First-principles data

r²SCAN+rVV10 run on Br₂Cl₄IrK₂ (I4/mmm) finished: size of the spin moment per iridium atom with spin-orbit interaction included = 0.12 Bohr magnetons, net spin magnetisation including spin-orbit coupling = 0.26 μB per formula unit
DFT (r2SCAN) run on double perovskite CuIrLa₂O₆ (P2₁/c) finished: size of the spin moment per iridium atom with spin-orbit interaction included = 0.39 Bohr magnetons, net spin magnetisation including spin-orbit coupling = 1.58 μB per formula unit
DFT (r2SCAN) run on HgIrF6 (R-3) finished: size of the spin moment per iridium atom with spin-orbit interaction included = 0.04 Bohr magnetons
r²SCAN+rVV10 run on sodium lithium iridium chloride NaLi₂IrCl₈ (P1̄) finished: size of the spin moment per iridium atom with spin-orbit interaction included = 0.46 Bohr magnetons
DFT (r2SCAN) run on B₂CaIrO₆ (R3̄) finished: size of the spin moment per iridium atom with spin-orbit interaction included = 0.11 Bohr magnetons
r²SCAN+U run on lithium manganese iridium oxide Li₄MnIrO₆ (C2) finished: size of the spin moment per iridium atom with spin-orbit interaction included = 0.18 Bohr magnetons
r²SCAN+rVV10 run on Cl₂NpS₂Tl₂ (C2/m) finished: size of the spin moment per neptunium atom with spin-orbit interaction included = 2.72 Bohr magnetons
r²SCAN+rVV10 run on sodium cerium neptunium sulfide Na₂CeNp₂S₆ (C2/m) finished: size of the spin moment per cerium atom with spin-orbit interaction included = 0.64 Bohr magnetons, size of the spin moment per neptunium atom with spin-orbit interaction included = 3.28 Bohr magnetons, net spin magnetisation including spin-orbit coupling = 7.73 μB per formula unit
r²SCAN+rVV10 run on Cs2NbAt2Br4 (I4/mmm) finished: size of the spin moment per niobium atom with spin-orbit interaction included = 0.73 Bohr magnetons, net spin magnetisation including spin-orbit coupling = 1.01 μB per formula unit
DFT (r2SCAN) run on K2Li2IrO4 (C2/m) finished: size of the spin moment per iridium atom with spin-orbit interaction included = 0.33 Bohr magnetons, net spin magnetisation including spin-orbit coupling = 0.69 μB per formula unit
r²SCAN+rVV10 run on lanthanum zinc iodide La₂Zn₂I (R3̄m) finished: size of the spin moment per lanthanum atom with spin-orbit interaction included = 0.16 Bohr magnetons
r²SCAN+U+rVV10 run on nickel palladium iodide NiPdI₄ (C2/m) finished: size of the spin moment per nickel atom with spin-orbit interaction included = 1.51 Bohr magnetons
DFT (r2SCAN) run on lithium zirconium iridium oxide Li₄ZrIrO₆ (C2) finished: size of the spin moment per iridium atom with spin-orbit interaction included = 0.05 Bohr magnetons
DFT (r2SCAN) run on bismuth chromium sulfide BiCrS₂ (P2/c) finished: size of the spin moment per chromium atom with spin-orbit interaction included = 2.74 Bohr magnetons
DFT (r2SCAN) run on silver mercury iridium fluoride Ag₂HgIrF₈ (P2/m) finished: size of the spin moment per iridium atom with spin-orbit interaction included = 0.03 Bohr magnetons
DFT (r2SCAN) run on bismuth iridium oxide Bi₅Ir₂O₁₂ (C2/m) finished: size of the spin moment per iridium atom with spin-orbit interaction included = 0.13 Bohr magnetons
DFT (r2SCAN) run on strontium palladium iridium oxide Sr₃PdIrO₆ (C2/c) finished: size of the spin moment per iridium atom with spin-orbit interaction included = 0.25 Bohr magnetons, net spin magnetisation including spin-orbit coupling = 0.25 μB per formula unit
r²SCAN+rVV10 run on silver plutonium bromide AgPuBr₆ (C2/m) finished: size of the spin moment per silver atom with spin-orbit interaction included = 0.27 Bohr magnetons